Calculated properties

Crystal	Case	Method	Remark	Result
antipolar orthorhombic (Pbca) Hf0.5Zr0.5O2 with Sn on 6.25% of the cation sites	stress-free, one quasi-random Hf15Zr15Sn2O64 cell	DFT-PBEsol	not checked against measurements	smallest pseudocubic lattice constant 5.007 Å; intermediate-length cell edge in the pseudocubic setting 5.059 Å; maximum pseudocubic lattice parameter 5.231 Å
pair of bare Mo(110) and, as its reference, amorphous SiO2 with 4.1 OH/nm²	initial uptake of tetrakis(dimethylamido)molybdenum after the inhibitor aniline (100 Pa; a layer with a one-molecule gap in each cell wherever it stays), p_precursor = 10 Pa	transition-state theory on optB88-vdW//r2SCAN+rVV10 (no better than guessing on published processes)	r2SCAN+rVV10 missed its lab check on sticking probabilities; first steps on ideal surfaces, not a film's selectivity; one patch of a glass that a learned potential made; the slab has a lower form; this approach missed its lab check on selectivity; uptake on Mo(110) may be too high; uptake on SiO2 may be too high	log10 of the relative uptake rate on Mo(110) versus SiO2 at 150 °C -0.3; log10 of the relative uptake rate on Mo(110) versus SiO2 at 250 °C -1.8; log10 of the relative uptake rate on Mo(110) versus SiO2 at 350 °C -3.0
reaction MoO2Cl2(g) + 5 SiH2I2(g) → MoSi2(s) + SiCl2(g) + 2 SiO(g) + 5 H2(g) + 10 I(g)	-	ωB97M-V with measured sublimation enthalpies and rev-vdW-DF2's formation energy of the solid	this method missed its lab check	ΔH_298K for the reaction 16.28 eV
bare W(110)	reaction Hf(NMe2)4 → C8H23HfN4* + H* (by C-H scission; Hf(NMe2)4 = tetrakis(dimethylamido)hafnium) at a full inhibitor layer of butyl(dimethylamino)dimethylsilane (bound by SiMe2(nBu)(NMe2) → SiC8H20N* + ½ H2; 2.0 per nm²), less one molecule per cell,, 1.48 nm² cell	rev-vdW-DF2//r2SCAN+rVV10	not checked against measurements; other bonds change too	ΔE_rxn (separated reactants → adsorbed products) -1.19 eV